Simulation summary

SCAN gives BiNaBaS3 [P2_1/m] a computed E_gap of 1.5 eV.
revTPSS predicts that In2CaTe4 [I422] (-4.5% (001) biaxial strain, out-of-plane dimension fixed) has a hole effective mass (harmonic mean over directions) of 0.400 mₑ.
PBEsol gives MgTa8 [I4/mmm] a cell volume per atom of 18 Å³ per atom.
r2SCAN gives Zr2PbBaO6 [Amm2] (fixed BaPbTi2O6 cell) a hole effective mass (harmonic mean over directions) of 0.871 mₑ.
TM gives In2CoAu2Ag [P3m1] a DOS within ~0.2 eV of EF of 0.572 states/eV per atom.
evGW0@r2SCAN gives MoSr3O6 [C2/m] (-0.75% [010] uniaxial strain) a computed Eg^dir of 4.466 eV.
HSE06 predicts that Fe3B [I-42m] (-3.6% (100) biaxial strain, out-of-plane dimension fixed) has a magnetic moment of 2.0 μB per atom.
MS2 gives HgPbCs2Cl6 [Fm-3m] an electron band mass of 0.29 mₑ.
HSE06 gives Ru2ReY2 [Immm] a cell volume per atom of 20 Å³ per atom.
r2SCAN gives H3Se2 [P1] (pressure: 2 GPa) a computed E_gap of 2.5 eV.
AM05 gives CrMoTa2N4 [P-6m2] a DOS within ~0.2 eV of EF of 0.439 states/eV per atom.
r2SCAN predicts that TiN2 [Pnnm] has a DOS within ~0.2 eV of EF of 0.124 states/eV per atom.
r2SCAN gives Ru3MnSc2 [P-3m1] a DOS within ~0.2 eV of EF of 0.867 states/eV per atom, a spin polarisation in the vicinity of the Fermi level of 38.71 % and a largest on-site spin moment of 3.522 μB.
LDA predicts that BiSc4Se3 [I4/mmm] (remark: doubtful: it includes the strain energy of another functional's geometry) has a formation energy per atom of -1.4 eV atom⁻¹.
r2SCAN gives Zn2LaGeC [Cmcm] (-0.8% (001) biaxial strain) a DOS within ~0.2 eV of EF of 0.412 states/eV per atom, an energy difference ΔE with respect to the unstrained lattice of 1.125 meV/atom and a half-trace of the in-plane stress tensor (compression negative) of -1.235 GPa.
PBEsol gives LaGeNbO6 [P-31c] a cell volume per atom of 13 Å³ per atom.
MVS predicts that Zn7HgSe7Te [P3m1] (+2% uniaxial strain along [0001]) has a computed E_gap of 1.3 eV.
HSE06+D3(BJ) predicts that C20H14F4O4 [P-1] (pressure: 0.5 GPa) has a computed E_gap of 3.6 eV.
PET-OMat-S (machine-learned potential) predicts that CsNiS2 [Immm] has a lowest zone-centre optic mode frequency (negative when imaginary) of 10.17 cm⁻¹.
HSE06 gives SnZrVTe6 [Cm] a DOS within ~0.2 eV of EF of 0.372 states/eV per atom, a spin polarisation in the vicinity of the Fermi level of 9.27 % and a largest on-site spin moment of 2.038 μB.
LDA gives NiFe2Mn [P4/mmm] (remark: doubtful) a DOS within ~0.2 eV of EF of 1.246 states/eV per atom, an average vF of 2.917 10⁵ m/s, a spin polarisation in the vicinity of the Fermi level of -1.02 %, a largest on-site spin moment of 1.387 μB, an E_MCA (positive: easy axis, negative: easy plane) of 0.046 meV/atom and a magnetocrystalline anisotropy energy density (positive for an easy axis) of 0.736 MJ/m³.
HSE06 gives PbSi2Ge3 [C222] a computed E_gap of 0.4 eV.
SCAN predicts that ordered In0.2Ga0.2Al0.6P [R3m] (+1.2% (0001) biaxial strain) (remark: doubtful) has an electron band mass of 0.37 mₑ.
HSE06 gives AlSc4Mg3 [P4/mmm] a DOS within ~0.2 eV of EF of 0.608 states/eV per atom, a GH of 39.59 GPa, a polycrystalline Young's modulus (Hill) of 96.83 GPa, a single-crystal elastic constant C11 of 85.24 GPa, a single-crystal elastic constant C12 of 42.18 GPa and a single-crystal elastic constant C13 of 48.42 GPa.
HSE06 predicts that VZr3O [Cmcm] (opposite spins on successive (001) layers) has a magnetic moment of 0.0 μB per atom.
HSE06 predicts that RbKZnS [F-43m] has a lowest zone-centre optic mode frequency (negative when imaginary) of 65.34 cm⁻¹.
mBEEF predicts that PbFe5 [P-3m1] (in the ferromagnetic phase) has a computed E_gap of 0.0 eV.
HSE06 predicts that Zr3NbCN3 [Amm2] has a cell volume per atom of 12 Å³ per atom.
HSE06 gives Mo3Ti3C4 [P3m1] a DOS within ~0.2 eV of EF of 0.484 states/eV per atom.
vdW-DF2 gives Zr3Ca4O10 [I4/mmm] (pressure: 4 GPa) a computed E_gap of 3.4 eV.
r2SCAN predicts that ordered Hf0.5Ti0.5Rh3 [P4/mmm] (-2.4% (001) biaxial strain) (remark: doubtful) has an energy difference ΔE with respect to the unstrained lattice of 20.57 meV/atom.
MACE-MPA-0 (machine-learned potential) gives CuIrFe4Ge2 [P-4m2] (remark: without LO-TO splitting) a maximum zone-center phonon frequency (no LO-TO splitting) of 224 cm⁻¹.